{"compound": "near-interface C vacancy at nitrided SiO2 on the polar faces of 4H-SiC", "system": "5.8 Å into the 4H-SiC from interface 2, the C face, (000-1), of 4H-SiC against nitrided SiO2, at a site bonded to 4 Si", "method": "HISS", "remark": "one site in one model; a metastable level in HSE06; the same calculation in HSE06 missed its lab check", "Fermi level above the 4H-SiC VBM at which charge states 0 and -1 have equal formation energy [eV]": 3.27, "Fermi level above the 4H-SiC VBM at which charge states -1 and -2 have equal formation energy [eV]": 3.15}